Computed values

gaseous EtCp, name: ethylcyclopentadienyl radical / B2GP-PLYP-D3(BJ)//ωB97X-D3(BJ) (remark: not checked against measurements) / vertical IP 8.01 eV / E(neutral) − E(anion) with both at the neutral equilibrium geometry 1.47 eV / vertical electron detachment energy of the anion 1.92 eV
gaseous InEt2Cl, name: chlorodiethylindium / PBE0-D3(BJ)//ωB97X-D3(BJ) (remark: not checked against measurements) / vertical IP 8.84 eV / first adiabatic ionization energy 8.14 eV / electron affinity (adiabatic) 0.85 eV / vertical electron detachment energy of the anion 1.72 eV
gaseous tBuNHNH2, name: tert-butylhydrazine / B2GP-PLYP-D3(BJ)//ωB97X-D3(BJ) / vertical IP 8.92 eV / first adiabatic ionization energy 7.15 eV
gaseous B(NH2)2, name: diamidoboron / B2GP-PLYP-D3(BJ)//ωB97X-D3(BJ) (remark: not checked against measurements) / vertical IP 7.77 eV / first adiabatic ionization energy 5.78 eV / electron affinity (adiabatic) -0.02 eV / vertical electron detachment energy of the anion 0.17 eV